a-InGaZnO (In:Ga:Zn = 1:1:2), Zn atom (bonded to 4 O; to 5 O without the defect; 3.25 Å from the defect) at interstitial H (charge -1; as H on metal; nearest metals Ga at 1.7 Å, In at 1.9 Å, Zn at 2.7 Å, In at 3.1 Å and Zn at 3.2 Å) by HSE06 on r2SCAN geometries (remark: such values missed their lab check; a learned potential made the glass; usually not the lowest form at this charge) -> zinc-67 quadrupolar coupling C_Q -22.9 MHz
glassy InGaZnO4, Zn atom (neighbours O at 1.96, 1.96 and 2.04 Å; H at 1.63 Å; nearest metal Zn at 2.96 Å; 1.63 Å from the defect) at interstitial H (charge -1; as H on metal; nearest metals Zn at 1.6 Å, Zn at 1.7 Å, In at 3.2 Å, In at 3.2 Å and Ga at 3.3 Å) by HSE06 on r2SCAN geometries (remark: such values missed their lab check; a learned potential made the glass; usually not the lowest form at this charge; the sign means little, as η is near 1) -> zinc-67 quadrupolar coupling C_Q 14.3 MHz, EFG asymmetry parameter η 0.86
a-InGaZnO (In:Ga:Zn = 1:1:4), Zn atom (bonded to 4 O at 1.91 to 2.07 Å), quenched sample no. 4, free of defects by r2SCAN with semicore states (remark: such values missed their lab check; a learned potential made the glass) -> zinc-67 quadrupolar coupling C_Q 24.1 MHz